| compound | system | method | lowest cobalt–carboxyl oxygen Wiberg bond order | highest WBI among the bonds from Co to the ligand's carboxyl O atoms | minimum Co–water Wiberg bond order | greatest Co–Ow Wiberg index among the water ligands |
|---|---|---|---|---|---|---|
| uncharged aqueous species [Co(C2H3O2)2(H2O)4] | octahedral, quartet, ligand bound by 2 carboxyl O; ligand, in any protonation state: acetate | ωB97M-V/SMD//B3LYP-D4 with no outer waters | 0.19 | 0.20 | 0.14 | 0.16 |